Calculated properties

α-cristobalite SiO2(101) with 4.9 Q³ silanols/nm², C atom (in a molecule with no bond to the surface; bonded to 2 H, N and C; one of 4 alike) of intact adsorbed Zr(NEtMe)4, coverage 0.61 per nm² | HSE06 ΔSCF on r²SCAN+rVV10 geometries (remark: its lab check passed, but had no case like this; at best metastable, as a reacted form is lower) | C 1s core-level binding energy (CLBE, from the surface's pre-adsorption vacuum level, aligned to one measured peak) 290.98 eV